Experimentally, Ag0.5Au0.5 (alloy, Fm-3m) has a formation enthalpy of -0.95 kcal/mol, or -0.0412 eV/atom (solid solution). AM05 gives AgAu in No. 166 a formation energy from the elements of -0.04 eV/atom.